- Zn3Hg3S4Se2 in No. 156: Stillinger-Weber (force field) lowest zone-center optical phonon frequency (negative if imaginary) 28.92 1/cm
- CdHgSTe in R3m, -3.6% biaxial strain in the (10-10) plane, other dimensions held: Stillinger-Weber (force field) lowest zone-center optical phonon frequency (negative if imaginary) 31.79 1/cm
- Al5N2As3 in No. 160: DFT (r2SCAN) lowest zone-center optical phonon frequency (negative if imaginary) 58.15 1/cm
- cesium silver arsenide (Cs2AgAs) in No. 63, +4.5% biaxial strain in the (001) plane: DFT (PBEsol) lowest zone-center optical phonon frequency (negative if imaginary) 33.41 1/cm
- AlB2Sb3 in P3m1: PET-MAD-S 1.6 (machine-learned potential) lowest zone-center optical phonon frequency (negative if imaginary) 58.61 1/cm
- epsilon-SnAg3 in No. 59, -2% biaxial strain in the (001) plane: DFT (PBEsol) lowest zone-center optical phonon frequency (negative if imaginary) 55.70 1/cm
- cesium rubidium calcium phosphide (CsRbCa2P2) in No. 99: PET-MAD-S 1.6 (machine-learned potential) lowest zone-center optical phonon frequency (negative if imaginary) 54.13 1/cm, directionally averaged lattice thermal conductivity κ_L at 300 K 2.000 W m⁻¹ K⁻¹, lattice thermal conductivity perpendicular to the c axis at 300 K 2.632 W m⁻¹ K⁻¹, lattice thermal conductivity κ_L along c at 300 K 0.734 W m⁻¹ K⁻¹, orientation-averaged phonon thermal conductivity at 300 K for isotopically pure material 2.020 W m⁻¹ K⁻¹
- Pb4HgS5 in I4: MACE-MPA-0 (machine-learned potential) lowest zone-center optical phonon frequency (negative if imaginary) -69.00 1/cm
- TiAl3-type InPd3, at 2.5 GPa: PET-OMat-S (machine-learned potential) lowest zone-center optical phonon frequency (negative if imaginary) 128.5 1/cm
- Rh2CuAl in P4/mmm: DFT (PBEsol) (remark: doubtful: differences from other cells or methods may come from unequal k-meshes, smearings or other settings) lowest zone-center optical phonon frequency (negative if imaginary) 96.31 1/cm
- TaSi2 in Cmcm: DFT (r2SCAN) lowest zone-center optical phonon frequency (negative if imaginary) 75.26 1/cm
- barium yttrium oxide in No. 63: hybrid DFT (HSE06) lowest zone-center optical phonon frequency (negative if imaginary) 57.88 1/cm
- W2Zr2S7Se in P3m1: GFN1-xTB (tight binding) (remark: doubtful: it relaxed to a cell whose proportions differ from the given one's by over 8%) lowest zone-center optical phonon frequency (negative if imaginary) 14.68 1/cm
- calcium vanadium oxide (Ca5VO6) in No. 12, -1% uniaxial strain along [010]: DFT (r2SCAN) (remark: not the ground state) lowest zone-center optical phonon frequency (negative if imaginary) 187.2 1/cm
- SiGe5 in P63mc: DFT (r2SCAN) lowest zone-center optical phonon frequency (negative if imaginary) 42.88 1/cm, directionally averaged lattice thermal conductivity κ_L at 300 K 44.25 W m⁻¹ K⁻¹, lattice thermal conductivity perpendicular to the c axis at 300 K 51.06 W m⁻¹ K⁻¹, lattice thermal conductivity κ_L along c at 300 K 30.62 W m⁻¹ K⁻¹, orientation-averaged phonon thermal conductivity at 300 K for isotopically pure material 51.17 W m⁻¹ K⁻¹
- SrAlInSnO6 in R3, +2% biaxial strain in the (11-20) plane, other dimensions held: DFT (PBEsol) lowest zone-center optical phonon frequency (negative if imaginary) 91.04 1/cm, mean high-frequency relative permittivity 3.489, long-wavelength index of refraction (isotropic average) 1.868